DFT results

Compound  Space group  System  Theory  Remark  Result
montroydite (mercury monoxide)  -  +1.5% uniaxial strain along [100]  rev-vdW-DF2  -  E(ε) − E(0) 0.961 meV per atom; tension-positive uniaxial stress 1.240 GPa
SrPdMnGe2  I-4m2  -  vdW-DF  -  magnetization M 0.63 μB/atom
NiPtAl12  P-1  -  optB86b-vdW  -  near-Fermi-level density of states (DOS, window half-width ≈ 0.4 eV) 0.360 states/eV per atom
Pb2YSbO6  Fm-3m  -  GW (G0W0 from r2SCAN)  -  calculated minimum direct band gap 2.995 eV; median photon energy of the optical transitions 6.503 eV
Ca2IrAlO6  C2/m  -  SevenNet-0 (machine-learned potential)  -  volume 11.2 Å³/atom
TlHBr2  I4/mcm  +4.5% shear strain between [110] and [001]  DFT-LDA  -  hole effective mass (harmonic mean over directions) 0.637 m_e
Ca8Te3SeF8  C2/m  -  mBEEF  -  calculated band gap 2.42 eV
Lu4CGa2  I4/mmm  -  DFT (PBEsol)  -  lowest ω_opt(Γ) (< 0 if imaginary) 72.59 cm-1
1T-zirconium(IV) telluride  -  +2% uniaxial strain along [11-20]  r2SCAN+D3(BJ)  -  near-Fermi-level density of states (DOS, window half-width ≈ 0.2 eV) 0.209 states/eV per atom; average Fermi velocity 3.684 10⁵ m/s; E(ε) − E(0) 2.543 meV per atom; tension-positive uniaxial stress 1.330 GPa
PbGe5Se8  C2/m  -  rVV10  -  volume 24.6 Å³/atom
HgZn4S5  I-4  -  HSE06 hybrid DFT  -  volume 21.0 Å³/atom
monoclinic LaTaO4  P21/c  -  MS0  doubtful: it includes the strain energy of another functional's geometry  enthalpy of formation -3.42 eV per atom